Calculated properties

crystal & method & remark & thermodynamic threshold energy at 0 K [eV] \\
\hline
the gas-phase dissociative electron attachment e⁻ + PtOCl2 → PtCl2 + O⁻ & CCSD(T)//ωB97X-D3(BJ) & not checked against measurements; a ground state's spin is unsure & 1.10 \\